DFT results

Q: What does r2SCAN give for a freestanding sheet of Mo2S2SeTe (biaxial in-plane strain ε = +0.8%) (remark: doubtful)?
A: The EA is 4.54 eV.

Task: estimate the HSEsol result for a sheet of InSiTe3 (-3% biaxial strain in its plane).
Answer: EA 4.11 eV

Task: estimate the LDA result for a freestanding sheet of MoSeTe (remark: doubtful).
Answer: EA 3.81 eV

Q: What does r2SCAN give for a sheet of As2Se3 (+2.4% biaxial strain in its plane)?
A: The EA is 4.77 eV.

Task: estimate the HSE06 result for a sheet of Sn2SeTe (-1.2% biaxial strain in its plane).
Answer: EA 3.41 eV

Task: estimate the SCAN result for a freestanding sheet of GeS3Sn (biaxial in-plane strain ε = +1%).
Answer: EA 3.69 eV

Q: What does LDA give for a freestanding sheet of AlB3N2P2 (remark: doubtful)?
A: The EA is 3.93 eV.

Task: estimate the optPBE-vdW result for a freestanding sheet of MoS4Sn (biaxial in-plane strain ε = +1.6%).
Answer: EA 6.01 eV

Q: What does PBEsol give for a freestanding sheet of stannic sulfide (biaxial in-plane strain ε = -2.4%)?
A: The EA is 5.06 eV.

Q: What does PBEsol give for a freestanding sheet of InSbSnTe4 (remark: doubtful)?
A: The EA is 4.45 eV.

Task: estimate the LDA result for a freestanding sheet of Br2CoCrS2 (uniaxially strained by +1% along a shortest lattice vector).
Answer: EA 5.70 eV

Q: What does TASK give for a freestanding sheet of Bi2GeSe4 (remark: doubtful)?
A: The EA is 4.18 eV.

Q: What does HSE06@PBE give for a freestanding sheet of ordered In0.75Ga0.25Te (uniaxially strained by +0.75% along a shortest lattice vector)?
A: The EA is 3.84 eV.

Task: estimate the PBEsol result for a freestanding sheet of BiSbTe3 (uniaxially strained by +2% along a shortest lattice vector).
Answer: EA 4.50 eV

Q: What does PBEsol give for a freestanding sheet of dipotassium monoxide?
A: The EA is 1.09 eV.

Q: What does r2SCAN give for a freestanding sheet of copper dichloride?
A: The EA is 6.29 eV.